otherwise uncovered (110) surface of InP, reaction SH* → S* + H* (decomposition of an adsorbed fragment; the group's H moves to a surface P atom that is three or more bonds from its site, and its S atom bonds to a surface In atom that is two bonds from its site) at two bonded surface atoms (In-SH and P-H), A = 1.47 nm² per surface cell
functional: r²SCAN+rVV10
new H-P bond length in the product: 1.43 Å
new S-In bond length in the product: 2.55 Å